Calculated properties

formula & system & functional & remark & ¹⁷O quadrupolar coupling constant C_Q [MHz] & EFG asymmetry parameter η \\
\hline
a-InGaZnO4 & O atom (bonded to 2 In and 1 Ga; 2.60 Å from the defect) at an O vacancy holding one H (charge +1; as H on metal; the missing O was bonded to 2 Ga and 1 Zn; nearest metals Ga at 1.8 Å, Zn at 2.0 Å, Ga at 2.8 Å, Zn at 3.2 Å and In at 3.3 Å) & r²SCAN & such values missed their lab check; a learned potential made the glass & 5.18 & 0.45 \\